Calculated properties

Calculations on Pb-substituted perovskite BaTiO₃ (6 Pb on Ba sites per 8 formula units) (one special quasirandom structure, stress-free geometry, space group P4mm, pseudocubic a ≤ b ≤ c, mechanically clamped single domain at 0 K) with r²SCAN+rVV10 with PBEsol's Born charges and ε∞ (remark: this method missed its lab check; the cell is polar, so this may be a frozen ferroelectric's response) yield a b-axis relative permittivity between −1 and +1 MV/cm of 129, a P_ind along b at 1 MV/cm of 11.34 μC/cm² and a stored energy density at 1 MV/cm along the b axis of 5.51 J/cm³.
Calculations on RP-structured Ba₅Sn₄O₁₃ (zero-stress equilibrium, I4/mmm structure, high-symmetry RP parent axes a ≤ b, single domain, 0 K, fixed strain) with r²SCAN+rVV10 with PBEsol's Born charges and ε∞ (remark: not checked against measurements) yield a b-axis relative permittivity between −1 and +1 MV/cm of 18.4, a P_ind along b at 1 MV/cm of 1.54 μC/cm² and a stored energy density at 1 MV/cm along the b axis of 0.77 J/cm³.
Calculations on rock-salt MgO with 2 Zr for Mg and 2 Mg vacancies in 16 formula units (lowest arrangement found, stress-free, space group C2/m, pseudocubic axes a ≤ b ≤ c, single domain at 0 K and fixed strain) with r²SCAN+rVV10 with PBEsol's Born charges and ε∞ (remark: not checked against measurements; r2SCAN+rVV10 misses the rise in permittivity seen in real (Be,Mg)O films) yield a dielectric constant along c between fields of ±1 MV/cm of 13.9, an induced polarization along c at 1 MV/cm of 1.14 μC/cm² and a stored energy density U under an electric field of 1 MV/cm along c of 0.58 J/cm³.
With r²SCAN+rVV10 with PBEsol's Born charges and ε∞, we obtain for perovskite CaTiO₃ where K substitutes for 1 Ca and Ta substitutes for 1 Ti, per 8 formula units (one SQS supercell relaxed to zero stress, P1 symmetry, a_pc ≤ b_pc ≤ c_pc, monodomain, fixed-strain response at T = 0 K) (remark: this method missed its lab check; the perovskite cell's tilts and polarity may come from its cation order; the cell is polar, so this may be a frozen ferroelectric's response; r2SCAN+rVV10 overestimates undoped CaTiO3's permittivity) an a-axis relative permittivity between −1 and +1 MV/cm of 165, a P(1 MV/cm) − P(0) along a in the stiffer sense of 11.26 μC/cm², an energy storage density at 1 MV/cm along the a axis, in the stiffer sense of 4.74 J/cm³, an induced polarization along the a axis at 1 MV/cm for the softer field polarity of 17.82 μC/cm² and an a-axis stored energy density U at 1 MV/cm for the softer polarity of 6.62 J/cm³.
Calculations on SrTiO₃ (perovskite, 8 f.u. cell, 6 Ba in place of Sr, 6 Hf in place of Ti) (a single quasirandom cell relaxed at zero stress, Cm, a ≤ b ≤ c in the pseudocubic frame, one domain at 0 K, clamped strain) with r²SCAN+rVV10 with PBEsol's Born charges and ε∞ (remark: not checked against measurements; the cell is polar, so this may be a frozen ferroelectric's response; omits the quantum motion that keeps real SrTiO3 non-polar) yield a b-axis relative permittivity between −1 and +1 MV/cm of 56.8, an electric-field-induced polarisation at 1 MV/cm along the stiffer of +b and −b of 4.67 μC/cm², an ESD at 1 MV/cm along b (stiffer bias polarity) of 2.28 J/cm³, an electric-field-induced polarisation under 1 MV/cm in the more polarisable sense of the b axis of 5.20 μC/cm² and a stored energy density at 1 MV/cm along the b axis for the softer field polarity of 2.60 J/cm³.
Calculations on a periodic (001) heterostructure of alternating SrTiO₃ and LaScO₃ perovskite layers (1/1 layers, relaxed at zero stress, Pc, referred to pseudocubic axes, a ≤ b, uniform domain at 0 K, clamped) with LDA (remark: the same calculation in r2SCAN+rVV10 missed its lab check; the cell is polar, so this may be a frozen ferroelectric's response; omits the quantum motion that keeps real SrTiO3 non-polar) yield a cross-plane relative permittivity ε_r between applied fields of ±1 MV/cm of 37.4, an induced polarisation at 1 MV/cm normal to the layers, in the stiffer sense of 3.21 μC/cm², a stored energy density at 1 MV/cm, cross-plane, in the stiffer sense of 1.59 J/cm³, a field-induced polarization under 1 MV/cm applied normal to the layers, in the softer field sense of 3.23 μC/cm² and an electrostatic energy density at a field of 1 MV/cm normal to the layers (softer sense) of 1.62 J/cm³.
Calculations on Pb-substituted perovskite BaTiO₃ (4 Pb on Ba sites per 8 formula units) (one special quasirandom structure, stress-free geometry, space group P42mc, pseudocubic a ≤ b ≤ c, mechanically clamped single domain at 0 K) with LDA (remark: the same calculation in r2SCAN+rVV10 missed its lab check; the cell is polar, so this may be a frozen ferroelectric's response) yield a b-axis relative permittivity between −1 and +1 MV/cm of 197, a P_ind along b at 1 MV/cm of 17.36 μC/cm² and a stored energy density at 1 MV/cm along the b axis of 7.65 J/cm³.
Calculations on perovskite BaTiO3 with 1 Mg for Ti and 1 O vacancy in 8 formula units (lowest arrangement found, stress-free, space group Cm, pseudocubic axes a ≤ b ≤ c, single domain at 0 K and fixed strain) with LDA (remark: the same calculation in r2SCAN+rVV10 missed its lab check; seems to include a switch that may be irreversible; the cell is polar, so this may be a frozen ferroelectric's response) yield a b-axis relative permittivity between −1 and +1 MV/cm of 156, an electric-field-induced polarisation at 1 MV/cm along the stiffer of +b and −b of 7.83 μC/cm², an ESD at 1 MV/cm along b (stiffer bias polarity) of 3.19 J/cm³, an electric-field-induced polarisation under 1 MV/cm in the more polarisable sense of the b axis of 19.67 μC/cm² and a stored energy density at 1 MV/cm along the b axis for the softer field polarity of 3.04 J/cm³.
Calculations on a (111) superlattice of perovskite BaTiO3 and BaSnO3 (3 and 1 cation planes in turn, stress-free, space group C2, pseudocubic axes a ≤ b ≤ c, single domain at 0 K and fixed strain) with r²SCAN+rVV10 with PBEsol's Born charges and ε∞ (remark: this method missed its lab check; functionals disagree on whether it's polar; the cell is polar, so this may be a frozen ferroelectric's response) yield a cross-plane relative permittivity ε_r between applied fields of ±1 MV/cm of 75.6, a change in cross-plane polarization from 0 to 1 MV/cm of 6.60 μC/cm² and a capacitive energy density with an electric field of 1 MV/cm across the layers of 2.93 J/cm³.